Computed values

Formula & Space group & Method & Density [g/cm³] & Energy above competing phases [meV/atom] & Cohesive energy [eV/atom] \\
\hline
Os3As2P4 & Pmn21 & r²SCAN & 10.04 & 6 & 5.34 \\